First-principles data

trigonal HfZrSSe$_3$ (space group P3m1), (0001) plane strained biaxially by +0.75% by PBE+D3(BJ) => softest optical mode frequency at q = 0 (negative if unstable) 26.90 cm-1
SbB2As3 (space group P-6m2), -2% biaxial strain in the (0001) plane by PBE+D3(BJ) => calculated energy gap 0.00 eV